Computed values

At the TM level, Cl substituting for C (site 2 of 2) in Ti5C4N (space group R-3m) (1 in 16) shows a density of states N(E) averaged over approximately E$_{F}$ ± 0.4 eV of 0.271 states/eV per atom.
At the LDA level, a neutral Sn vacancy (site 2 of 5) in Sn5Ge4Si (space group Cm) (30-atom cell) shows a density of states N(E) averaged over approximately E$_{F}$ ± 0.4 eV of 0.243 states/eV per atom.
At the PBEsol level, C$_{2}$V$_{3}$ (space group #63) shows a density of states N(E) averaged over approximately E$_{F}$ ± 0.4 eV of 0.499 states/eV per atom.
According to PBEsol, Sn substituting for Al (2-fold site) in BaNi2Al9 (space group P6/mmm) (1 in 18) has a density of states N(E) averaged over approximately E$_{F}$ ± 0.4 eV of 0.386 states/eV per atom.
According to MVS, As$_{3}$PS$_{3}$Y$_{8}$ (space group #166) has a density of states N(E) averaged over approximately E$_{F}$ ± 0.4 eV of 0.345 states/eV per atom.
According to HISS, the neutral point defect v$_{Zr}$ (site 1 of 3) in Sb$_{2}$SnZr$_{5}$ (space group #15) (32-atom cell) has a density of states N(E) averaged over approximately E$_{F}$ ± 0.4 eV of 0.500 states/eV per atom.
According to HSEsol, the point defect Pd$_{Co}$ in L12 Co$_{3}$V (1 in 24) has a density of states N(E) averaged over approximately E$_{F}$ ± 0.4 eV of 0.413 states/eV per atom.
According to HSE12s, SiSrZn (space group #194) has a density of states N(E) averaged over approximately E$_{F}$ ± 0.4 eV of 0.166 states/eV per atom.
According to WC, As$_{2}$SSe$_{3}$Sn$_{6}$ (space group #2) has a density of states N(E) averaged over approximately E$_{F}$ ± 0.4 eV of 0.419 states/eV per atom.
At the BEEF-vdW level, Ag$_{3}$Au$_{8}$In$_{2}$ (space group #65) (remark: doubtful) shows a density of states N(E) averaged over approximately E$_{F}$ ± 0.4 eV of 0.318 states/eV per atom.
According to MS-PBEl, Bi$_{2}$PtSc$_{6}$ (space group #157) has a density of states N(E) averaged over approximately E$_{F}$ ± 0.4 eV of 1.126 states/eV per atom.
At the r2SCAN level, the point defect Mg$_{Tl}$ in AgFr$_{2}$I$_{6}$Tl (space group #225) (1 in 4) (remark: doubtful) shows a density of states N(E) averaged over approximately E$_{F}$ ± 0.4 eV of 0.553 states/eV per atom.
According to OFR2, C$_{5}$SiTa$_{4}$Zr$_{2}$ (space group #6) has a density of states N(E) averaged over approximately E$_{F}$ ± 0.4 eV of 0.310 states/eV per atom.
According to r2SCAN, Ga substituting for Fe (next to 4 Fe, 3 Ni and 5 Pt) in Fe5Pt4Ni4 (space group P-1) (1 in 10) has a density of states N(E) averaged over approximately E$_{F}$ ± 0.4 eV of 0.732 states/eV per atom, a spin polarisation near the Fermi level of -63.43 %, a M$_{tot}$ per cell of 35.69 Bohr magnetons and a maximum site-projected spin moment of 3.240 Bohr magnetons.
According to WC, the point defect Pb$_{Zr}$ in Hf$_{2}$N$_{4}$NbZr (space group #187) (1 in 4) has a density of states N(E) averaged over approximately E$_{F}$ ± 0.4 eV of 0.354 states/eV per atom.
According to r2SCAN, Al$_{8}$B$_{18}$Zr (space group #12) (close pair) has a density of states N(E) averaged over approximately E$_{F}$ ± 0.4 eV of 0.127 states/eV per atom and a binding energy E$_{b}$ of the defect pair (negative for attraction) of -0.217 eV.
According to PBEsol, Co$_{2}$Ga$_{2}$V$_{3}$ (space group #166) has a density of states N(E) averaged over approximately E$_{F}$ ± 0.4 eV of 0.993 states/eV per atom, a spin polarisation near the Fermi level of 15.98 % and a maximum site-projected spin moment of 0.661 Bohr magnetons.
According to SOGGA, CGe$_{4}$Si$_{4}$Sn (space group #119) has a density of states N(E) averaged over approximately E$_{F}$ ± 0.4 eV of 0.169 states/eV per atom.
At the SCAN+rVV10 level, the point defect Zr$_{W}$ in Ge$_{2}$MoSi$_{2}$W (space group #38) (1 in 6) shows a density of states N(E) averaged over approximately E$_{F}$ ± 0.4 eV of 0.228 states/eV per atom.
According to r²SCAN+rVV10, the point defect Pd$_{Ni}$ in hexagonal InNi$_{3}$ (1 in 18) has a density of states N(E) averaged over approximately E$_{F}$ ± 0.4 eV of 0.821 states/eV per atom, a spin polarisation near the Fermi level of -43.42 % and a maximum site-projected spin moment of 0.374 Bohr magnetons.
At the SCAN+rVV10 level, Ga$_{3}$Sc$_{5}$ (space group #12) shows a density of states N(E) averaged over approximately E$_{F}$ ± 0.4 eV of 0.856 states/eV per atom.
According to HSE06, the neutral point defect v$_{N}$ in NNb (space group #189) (36-atom cell) has a density of states N(E) averaged over approximately E$_{F}$ ± 0.4 eV of 0.185 states/eV per atom.
According to r2SCAN, the neutral point defect Al$_{Co}$ in Al$_{3}$Co (space group #194) (32-atom cell) has a density of states N(E) averaged over approximately E$_{F}$ ± 0.4 eV of 0.300 states/eV per atom.
According to HSE06, the point defect Sc$_{Nb}$ (site 1 of 3) in Nb$_{5}$Ru (space group #12) (1 in 20) has a density of states N(E) averaged over approximately E$_{F}$ ± 0.4 eV of 0.716 states/eV per atom.
According to PBEsol, Ga$_{5}$Mg$_{2}$ (space group #139) has a density of states N(E) averaged over approximately E$_{F}$ ± 0.4 eV of 0.267 states/eV per atom.
At the PBEsol level, the neutral point defect Ag$_{i}$ in AgAu$_{12}$Zn$_{3}$ (space group #123) (32-atom cell) shows a density of states N(E) averaged over approximately E$_{F}$ ± 0.4 eV of 0.276 states/eV per atom.
At the HSE03 level, Mn5Si3-type Si$_{3}$Zr$_{5}$ shows a density of states N(E) averaged over approximately E$_{F}$ ± 0.4 eV of 0.413 states/eV per atom.
According to MS-B86bl, Hf$_{3}$S$_{7}$TeZr (space group #156) (remark: doubtful) has a density of states N(E) averaged over approximately E$_{F}$ ± 0.4 eV of 0.167 states/eV per atom.
According to r²SCAN+SOC, the point defect Sr$_{La}$ (site 2 of 2) in CoIrLa$_{6}$Pt$_{2}$ (space group #146) (1 in 24) has a density of states N(E) averaged over approximately E$_{F}$ ± 0.4 eV of 0.746 states/eV per atom.
According to TM, Cu$_{4}$GaLa$_{2}$Zn$_{3}$ (space group #115) has a density of states N(E) averaged over approximately E$_{F}$ ± 0.4 eV of 0.661 states/eV per atom.
At the rev-vdW-DF2 level, C$_{5}$Si$_{4}$W (space group #160) shows a density of states N(E) averaged over approximately E$_{F}$ ± 0.4 eV of 0.209 states/eV per atom.
At the HSE06 level, the neutral point defect v$_{Si}$ in SiTi$_{3}$ (space group #223) (32-atom cell) shows a density of states N(E) averaged over approximately E$_{F}$ ± 0.4 eV of 1.027 states/eV per atom.